Task: estimate the r2SCAN+rVV10 result for wurtzite AlN alloyed with Ca and Zr at 16.7% and 16.7% of the cation sites, respectively ((0001) film at -1% biaxial strain, one quasi-random Al32Ca8Zr8N48 cell, single domain) (remark: not checked against measurements).
Answer: e33 1.60 C m⁻², e31 -0.82 C m⁻², e15 -0.42 C m⁻² and effective piezoelectric stress coefficient e31,f of a clamped film -1.63 C m⁻²